Computed values

The (100) surface of PuOF (P4/nmm) (3.9 Å film) was studied in DFT-PBEsol, where its CBM depth below vacuum equals 2.67 eV.
Within DFT-r2SCAN, the Ba<sub>2</sub>FInO<sub>3</sub>(100) surface (P4/nmm) (4.2 Å film) is found to have a CBM depth below vacuum of 2.28 eV.
Within N12-SX, a freestanding sheet of Hf<sub>3</sub>S<sub>8</sub>Zr (R-3m) (2 layers) is found to have a CBM depth below vacuum of 4.94 eV.
Within optB88-vdW, the Cs<sub>3</sub>F<sub>6</sub>Ir(010) surface (C2/m) (12.8 Å film) is found to have a CBM depth below vacuum of 1.87 eV.
Within vdW-DF2, the (010) surface of HgZnSSe (Pm) (18.1 Å film) is found to have a CBM depth below vacuum of 5.16 eV.
the Cd<sub>3</sub>Mg<sub>2</sub>Se<sub>2</sub>Te<sub>3</sub>(010) surface (Imm2) (8.9 Å film) was studied in r2SCAN+rVV10, where its CBM depth below vacuum equals 3.88 eV.
Zn<sub>Ga</sub> (next to 1 In, 2 S and 1 Se) in a sheet of Ga<sub>3</sub>In<sub>3</sub>SSe<sub>5</sub> (1 in 9) was studied in DFT-PBEsol, where its CBM depth below vacuum equals 5.54 eV.
A (010)-cut slab of TlF (thallium monofluoride) (about 9 Å thick) was studied in HSEsol, where its CBM depth below vacuum equals 2.49 eV.
the NbO<sub>4</sub>V(001) surface (P2/c) (7.5 Å film) was studied in DFT-HSE06, where its CBM depth below vacuum equals 3.77 eV.
Within DFT-PBEsol, the Cu<sub>2</sub>I<sub>3</sub>Rb(001) surface (Pnma) (16.6 Å film) is found to have a CBM depth below vacuum of 3.03 eV.
Within DFT-PBEsol, the (101) surface plane of Zn<sub>2</sub>SiO<sub>4</sub> (zinc orthosilicate) (I-42m) (4.0 Å film) is found to have a CBM depth below vacuum of 4.17 eV.
A (010)-cut slab of Cs<sub>2</sub>Se (dicesium selenide) (about 10 Å thick) was studied in DFT (LDA), where its CBM depth below vacuum equals 1.30 eV.